DFT results

When ordered Mg0.5Zn0.5O (P3m1) is calculated with LDA, the compression modulus is 143 GPa.
We ran PBE on LaTaO4 (lanthanum tantalate) (C2/c) (with the lattice vectors of YTaO4) and found that its compression modulus is 204 GPa.
We ran MACE-MPA-0 (machine-learned potential) on N2 O1 Ti2 (Cmc2_1) and found that its compression modulus is 69 GPa.
We ran PET-OMAD-S (machine-learned potential) on ordered Mg0.25Hg0.75S0.5Te0.5 (P3m1) and found that its compression modulus is 47 GPa.